Simulation summary

According to BLYP, CrMo2Ir6Zn3 (Cmmm) has a computed VBM–CBM gap of 0.00 eV. At the HSE06 hybrid DFT level, trigonal ScInWO6 (P-31c) (remark: without LO-TO splitting) shows an ω_max(Γ) of 834 cm-1.